Computed values

Within r2SCAN meta-GGA, the (101) surface of LiGa2Al (P4/mmm) is found to have a surface energy of 0.8 J/m2.

Within r2SCAN+rVV10, the (10-1) surface of Sb2Br5Cl (P1) is found to have a surface energy of 0.1 J/m2.

rhombohedral Ni5O12Ti3 (R3, No. 146) was studied in r2SCANh (remark: the magnetic order is undecided), where its largest atomic moment equals 1.68 μB, its magnetisation equals 0.24 T and its lead of parallel spins over the best other order equals -2 meV per magnetic atom.

Sc3BiAs2 (P-3m1) was studied in r2SCAN meta-GGA, where its shear modulus equals 46 GPa and its Young's modulus equals 117 GPa.

Within r2SCAN+rVV10, SiP (P63/mmc) is found to have a density of 2.38 g/cm³, an energy above competing phases of 6 meV/atom and a cohesive energy of 4.35 eV/atom. Experimentally, SiP (Cmc21) has a density of 2.4 g/cm³ (powder).

Within r2SCAN meta-GGA, orthorhombic MnN2Rb (Cmce, No. 64) is found to have a shear modulus of 20 GPa and a Young's modulus of 53 GPa.

hexagonal OsRe2 (P63/mmc, No. 194) was studied in optB86b-vdW, where its density equals 21.43 g/cm³, its energy above competing phases equals 18 meV/atom and its states at Fermi level equals 0.70 per eV per atom.

Within DFT (PBEsol), the (111) facet of cubic In8O8Pb (Fm-3m, No. 225) is found to have a surface energy of 0.5 J/m2.

trigonal BaCu2Te4Ti (P3121, No. 152) (temperature: 600, bands: hse06, carriers: electrons, doping: 19) was studied in strained cells' levels (r2SCAN, without spin-orbit coupling), where its electrons' deformation potential equals 0.6 eV.

Within HSE06 hybrid DFT, monoclinic AsPo2 (P21/c, No. 14) is found to have a calculated least direct gap of 0.62 eV.

Within r2SCAN meta-GGA, Ti6O9(BO3)N (P-6) is found to have an electronic permittivity by r2SCAN of 5.97.

Within r2SCAN meta-GGA, tetragonal O3SnTi (I4/m, No. 87) is found to have a volume of 14 Å³/atom.